Computed values

Q: What does r²SCAN with HSE06 band edges give for the AlGaN₂ (0001)/HfIr₃ interface (remark: this method failed its lab check)?
A: The Schottky barrier Φ_n is 0.70 eV and the Schottky barrier Φ_p is 3.49 eV.

Task: estimate the r²SCAN result for the GaP (110)/Mo₃Ge interface.
Answer: specific interfacial energy 1.19 J/m²

Q: What does r²SCAN with HSE06 band edges give for the Si (100)/VP interface (remark: this method failed its lab check)?
A: The Schottky barrier Φ_n is 0.44 eV and the Schottky barrier Φ_p is 0.68 eV.

Task: estimate the HSE06 result for NiSi₂(110) contact to Si(110) with phosphorus substituted for silicon at the interface (1.59×10¹⁴ cm⁻²) (remark: a nearly equal site gives another shift; an idealized interface; the same calculation in r2SCAN failed its lab check).
Answer: E(Si site, interior of Si) − E(main interface site) 0.61 eV, substitutional impurity energy in the third atomic plane of silicon, referenced to the principal interface site 0.30 eV, energy change on moving the impurity from the main interface site to a substitutional site in the second atomic layer of Si 0.00 eV, energy difference ΔE for Si-site substitution in the first Si atomic layer, measured from the main interface site 0.08 eV and E_rel (Si site, NiSi₂ interior, main interface site = 0) 0.79 eV

Q: What does r²SCAN give for the GaAs (110)/TaIr interface?
A: The specific interfacial energy is 1.35 J/m².

Task: estimate the r²SCAN with HSE06 band edges result for the 6H-SiC (0001̄)/SnP₃ interface (remark: this method failed its lab check).
Answer: Schottky barrier Φ_n 0.71 eV and Schottky barrier Φ_p 2.20 eV

Task: estimate the r²SCAN+rVV10 result for cubic Bi₂Ru₂O₇ (111) on an orthorhombic Ag₃PS₄ (010) substrate (remark: this method failed a lab check: work of separation).
Answer: work of separation per unit area 0.91 J/m²

Task: estimate the r²SCAN with HSE06 band edges result for crystalline Ti3WC4 on amorphous Al2O3 with 2 O/nm² between them (remark: a learned potential made the glass; doubtful).
Answer: Schottky barrier Φ_p 2.892 eV